First-principles data

| Compound | Symmetry | System | Method | Remark | Result | expt. |
|---|---|---|---|---|---|---|
| ordered MoTiS1.5Te2.5 | P3m1 | - | vdW-DF2 | - | calculated band gap 0.00 eV | - |
| In2B2N3P | R3m | - | rev-vdW-DF2 | doubtful: the average over energy may be far from the value at the Fermi level itself, and can even change the other way | density of states within about 0.2 eV of the Fermi level 0.237 states/eV per atom | - |
| TaSn2 | P6222 | - | SOGGA | - | density of states within about 0.2 eV of the Fermi level 0.506 states/eV per atom | - |
| Zr2Ag2Mg3Sn | Fmmm | - | DFT-r2SCAN | - | density 6.001 g/cm³; mean distance to the nearest neighbour 2.974 Å; lattice constant a 8.244 Å; lattice constant b 8.576 Å; lattice constant c 9.234 Å; mean distance from the Mg site to its 12 nearest neighbours 3.073 Å | - |
| TaWV2S8 | P3m1 | - | DFT (LDA) | - | density of states within about 0.4 eV of the Fermi level 0.513 states/eV per atom; spin polarisation near the Fermi level -5.52 %; largest spin moment on one atom 0.554 μB | - |
| rock-salt NpSe | - | - | DFT (LDA) | - | volume 22.2 Å³/atom | - |
| Mo2VReS8 | Imm2 | -1.2% biaxial strain in the (010) plane | optB88-vdW | - | hole mass (harmonic mean over directions) 0.952 m_e | - |
| Ir3CuN | Pm-3m | - | DFT (LDA) | - | density of states within about 0.2 eV of the Fermi level 0.637 states/eV per atom; shear modulus (Hill average) 94.82 GPa; Young's modulus (Hill average) 258.1 GPa; elastic constant C11 494.8 GPa; elastic constant C12 217.4 GPa; elastic constant C44 73.20 GPa | - |
| BaNiO2 | Cmcm | +2.4% biaxial strain in the (100) plane | AK13 | doubtful | hole mass (harmonic mean over directions) 1.911 m_e | - |
| BeMgGe2As4 | I-42m | - | PET-MAD-S 1.6 (machine-learned potential) | - | elastic constant C44 46.72 GPa; Poisson's ratio (Hill average) 0.267; longitudinal speed of sound in a polycrystal 4.939 km/s; transverse speed of sound in a polycrystal 2.786 km/s; elastic Debye temperature 327.9 K | - |
| In5NAs2Sb2 | R3m | - | MS1 | - | volume 28.4 Å³/atom | - |
| GaAl5P4N2 | Cm | - | DFT-r2SCAN | - | volume 16.6 Å³/atom | - |
| Ti3MoAl2 | P-3m1 | -0.75% uniaxial strain along [0001] | DFT (LDA) | doubtful: the average over energy may be far from the value at the Fermi level itself, and can even change the other way | density of states within about 0.2 eV of the Fermi level 0.478 states/eV per atom | - |
| Cr5Ga2C3 | R-3m | - | DFT-r2SCAN | - | volume 10.5 Å³/atom | - |
| HfZr4Zn5 | P4/mmm | +0.8% uniaxial strain along [100] | DFT-r2SCAN | - | density of states within about 0.2 eV of the Fermi level 0.252 states/eV per atom; energy relative to the unstrained cell 0.237 meV/atom; uniaxial stress, positive in tension 0.562 GPa | - |
| MnInAl2 | I4/mmm | - | DFT (LDA) | - | elastic constant C12 118.9 GPa; elastic constant C13 58.82 GPa; elastic constant C33 200.3 GPa; elastic constant C44 37.87 GPa; largest spin moment on one atom 1.917 μB; magnetocrystalline anisotropy (positive for an easy axis) 0.091 meV/atom | - |
| WSi2 | Cmcm | - | WC | doubtful: it includes the strain energy of another functional's geometry | formation energy -0.13 eV/atom | WSi2 (MoSi2-type, C11b, I4/mmm): formation enthalpy = -92 kJ/mol (298 K) |
| RuTeCl | C2/m | - | rev-vdW-DF2 | - | volume 22.0 Å³/atom | - |
| K4Au2PBi | Amm2 | +2% uniaxial strain along [100] | PET-OMAD-S (machine-learned potential) | - | energy relative to the unstrained cell 0.420 meV/atom; uniaxial stress, positive in tension 0.137 GPa | - |
| Ru2NiGeSi2 | P4/mmm | - | SevenNet-l3i5 (machine-learned potential) | - | formation energy -0.39 eV/atom | - |
| Fe6Al2O | Fm-3m | spins 120° order | DFT (LDA) | - | density of states within about 0.2 eV of the Fermi level 1.507 states/eV per atom; largest spin moment on one atom 0.764 μB | - |
| SiS2 | C2/m | - | mBEEF | doubtful: it includes the strain energy of another functional's geometry | formation energy -0.42 eV/atom | SiS2 (Ibam): formation enthalpy = -0.8658 eV/atom (298 K) |
| AuCoS2 | P2/c | - | PET-OMat-S (machine-learned potential) | without LO-TO splitting | highest zone-center phonon frequency 383 cm-1 | - |
| Cr2OSeBr2 | Pmmn | at 1 GPa | r2SCAN+rVV10 | - | volume 20.1 Å³/atom | - |